Simulation summary

| Compound | Case | Theory | Remark | Energetically favoured charge state with EF at the top of the Si0.5Ge0.5 valence band [e] | Lowest-energy charge state with the Fermi level at the Si0.5Ge0.5 CBM [e] |
|---|---|---|---|---|---|
| interstitial H near the SiO2/Si0.5Ge0.5(001) interface, with the Si0.5Ge0.5 strained to Si | 0.4 Å from interface 2 in a-SiO2, bonded to 1 Si for q = +1 and to 1 Si for q = -1 | HISS | one site in one model; shallow levels aren't counted; includes a wider rearrangement of the stack; its rebonding leaves an atom further out short of a bond; its depth differs with its charge | 1 | -1 |